{"compound": "orthorhombic VTe", "space_group": "Cmcm", "system": "keeping the VSe lattice", "method": "PBEsol", "magnetic moment [μB per atom]": 0.00}